- MnFePt6 (space group Fm-3m): DFT-LDA (remark: not the ground state; doubtful: it includes the strain energy of another functional's geometry) ΔEf -0.17 eV atom⁻¹
- NbZrC2 (space group R-3m): MACE-MPA-0 (machine-learned potential) volume 12.2 A^3/atom
- lautite (CuAsS) (space group Pnma), (001) surface, 5.5 Å film: DFT (PBEsol) average DOS within approximately ±0.2 eV of the Fermi level 0.316 states/eV per atom
- AgAl (space group R-3m), (11-20) surface, 7.4 Å film: EAM (force field) surface energy 1.13 J m⁻²
- TiSSe, sheet: DFT (PBEsol) average DOS within approximately ±0.4 eV of the Fermi level 0.259 states/eV per atom
- ordered Hf0.25Ti0.75O2 (space group Immm): DFT (PBEsol) computed bandgap 2.00 eV
- TaW2 (space group Fmmm), (001) surface, 13.5 Å film: DFT (PBEsol) work function φ 4.89 eV
- GaB5As6 (space group Pmm2), neutral boron monovacancy (site 3 of 3), 24-atom cell, from the pure elements: PET-OMat-S (machine-learned potential) formation energy E_f 1.78 eV
- Ag2CuSn (space group Pmmn), (100) surface, 7.1 Å film: PET-MAD-S 1.6 (machine-learned potential) surface energy 0.80 J m⁻²
- NiCoFe(100) surface (space group C2/m), 17.8 Å film: r2SCAN meta-GGA average DOS within approximately ±0.2 eV of the Fermi level 0.800 states/eV per atom, spin polarisation of the electronic states near the Fermi level -67.84 %, maximum site-projected spin moment 2.674 μ_B
- ordered InP0.2As0.8(100) surface (space group I-4), 4.8 Å film: DFT (PBEsol) computed bandgap 0.33 eV
- Fe, slab cut parallel to the (110) plane, about 11 Å thick, with Rh for the outermost Fe: DFT (PBEsol) (remark: doubtful) mean nearest-neighbour distance 2.393 Å, distance between the outermost atomic planes 9.886 Å, nearest-neighbor distance between a substituted site and the rest of the film 2.486 Å
- AlScO3 (space group R3c): DFT (PBE) (remark: doubtful) CBM effective mass 2.86 m_0
- Ga2TeSe, neutral Ga vacancy (next to 1 Ga and 3 Te) in a sheet, 36-atom cell: DFT (PBEsol) distance between the outermost atomic planes 4.947 Å, mean outward displacement of first-shell atoms from the defect site -0.111 Å, maximum host-atom displacement 0.490 Å
- monoclinic HfO2 (space group P21/c), (010) surface, 7.8 Å film: DFT (PBE) (remark: doubtful: the cell's symmetry or starting geometry may have kept it from a lower structure) IP 3.79 eV
- Sc2AlN3 (space group I4/mmm), (001) surface, 6.5 Å film: r2SCAN meta-GGA IP 3.13 eV
- HfSSe, neutral S vacancy in a sheet, under +2.4% of biaxial strain in its plane, 36-atom cell: DFT (PBEsol) distance between the outermost atomic planes 3.152 Å, mean outward displacement of first-shell atoms from the defect site 0.446 Å, maximum host-atom displacement 0.448 Å
- Zr3GeSi2N8 (space group Pm): DFT (PBE) density 4.348 g/cm3, mean nearest-neighbour distance 1.855 Å, unit-cell parameter a 8.028 Å, unit cell dimension b 3.218 Å, unit-cell edge length c 8.435 Å, angle between the a and c axes of the conventional cell 115.6 degrees
- WMoB4 (space group R3m), neutral Mo vacancy, 24-atom cell, from the pure elements: DFT-LDA formation energy E_f 3.47 eV
- PtAuIn4 (space group R-3m), neutral Au vacancy, 24-atom cell, from the pure elements: PET-OMat-S (machine-learned potential) formation energy E_f 1.37 eV
- Nb8C7N (space group P-3m1): DFT (PBEsol) average DOS within approximately ±0.4 eV of the Fermi level 0.461 states/eV per atom
- WSSe, neutral Se vacancy in a sheet, under -1% of biaxial strain in its plane, 36-atom cell: DFT-LDA (remark: doubtful) EA 4.14 eV
- NiCoGeSi(100) surface (space group P21), 13.7 Å film: SevenNet-0 (machine-learned potential) surface energy 0.93 J m⁻²
- Mo3Te5Se, sheet: SCAN (remark: doubtful) IP 5.16 eV